formula  space group  case  theory  result
rhombohedral CS14  R-3m  under 0.5 GPa  rVV10  electron effective mass 0.48 m_e
orthorhombic C14H8Se2  Pbca  -  rVV10  hole eff. mass (directional harmonic avg.) 1.502 m_e